Computed values

DFT-HSE06 run on rhombohedral Ag6TeSe6 [R-3m] (remark: without LO-TO splitting) finished: maximum zone-center phonon frequency (no LO-TO splitting) = 202 cm-1
r²SCAN+SOC run on Rb2PdF3Br [Amm2] (remark: doubtful) finished: directional harmonic mean hole mass ⟨1/m_h*⟩⁻¹ = 2.475 m_0
DFT-PBEsol run on tetragonal Ca3BeN2O [P4/mmm] finished: Θ_D (elastic) = 566.7 K
DFT-r2SCAN run on trigonal MgSnTe2 [P3m1] finished: calculated minimum vertical band gap = 1.700 eV
r²SCAN+SOC run on trigonal Sn2Ge9Si [P3m1] finished: cell volume per atom = 24.5 Å3/atom
OFR2 run on orthorhombic TaRh2 [Cmmm] finished: formation enthalpy = -0.59 eV atom⁻¹
DFT-r2SCAN run on trigonal SrNi2Sb2 [P-3m1] finished: lowest q = 0 optical phonon frequency ν_opt (minus sign if imaginary) = 51.07 cm-1
DFT-r2SCAN run on orthorhombic Au4Al [Cmmm] finished: formation enthalpy = -0.19 eV atom⁻¹